DFT results

Compound & Symmetry & Method & Theoretical density [g/cm3] & Energy relative to competing phases [meV per atom] & DOS(E_F) [per eV per atom] \\
\hline
Bi4AuTe3 & R-3m & r²SCAN+D4 & 8.95 & 48 & 0.22 \\